## Pd4Pt3P2 in P-1
DFT (r2SCAN) results
CIELAB lightness L*: 78
colour parameter a*: 1
CIELAB b*: 4
metric chroma C*ab: 4

## BaCuAsS3 in Pbam
hybrid DFT (HSE06) results
calculated minimum vertical gap between the valence and conduction bands: 2.26 eV
calculated SOC-corrected band gap: 2.25 eV

## barium monosilicide in Cmcm
DFT (r2SCAN) results
calculated energy gap: 0.00 eV

## MoTiRb2N4 in I-4
DFT (r2SCAN) results
m* of holes parallel to the (001) plane: 0.77 m0
m*h,∥c: 1.2 m0

## SnCo3Mg2 in R-3m
DFT (r2SCAN) results
average Bader volume of Mg: 6.1 Å^3
average Bader volume of Co: 18.6 Å^3
average Bader volume of Sn: 25.2 Å^3

## RbIn2AcI6 in R3
r²SCAN+rVV10 results
mean Bader charge on rubidium atoms: 0.84 e
mean Bader charge on indium atoms: 0.65 e
mean Bader charge on actinium atoms: 2.05 e
mean Bader charge on iodine atoms: -0.70 e

## WFeCl5 in C2/c
r²SCAN+U+rVV10 results
hole mass mh along the layers: 3.8 m0
density of states effective mass of holes: 3.7 m0
effective density of states in the valence band at room temperature: 1.8e+20 cm⁻³
energy separation to the next valence band of the same spin: 0.00 eV
E_VBM − E_VBM(opposite spin): 0.09 eV

## K5NaS4O12Cl2 in P4/mnc
DFT (r2SCAN) results
effective mass of electrons: 1.80 m0

## In4Ag4Ca3 in Immm
DFT (r2SCAN) results
interband imaginary permittivity ε″ at 0.5 eV: 74
interband imaginary permittivity ε″ at 0.75 eV: 39
interband imaginary permittivity ε″ at 1 eV: 32
interband imaginary permittivity ε″ at 1.25 eV: 26
interband imaginary permittivity ε″ at 1.5 eV: 20
interband imaginary permittivity ε″ at 2 eV: 15

## In3Zr12Hf in P4/mmm
DFT (r2SCAN) results
Hf 5d partial density of states at the Fermi level per eV per Hf atom: 0.76
Zr 4d partial density of states at the Fermi level per eV per Zr atom: 0.96
In 5s partial density of states at the Fermi level per eV per In atom: 0.028
In 5p partial density of states at the Fermi level per eV per In atom: 0.29

## Ir4Ca2GeSi3 in P-4m2, Ir-193 Mossbauer data
DFT (r2SCAN) results
⟨δ⟩ relative to Ir metal: 0.67 mm/s

## MgTi2S4 in C2
hybrid DFT (HSE06) results
calculated energy gap: 0.52 eV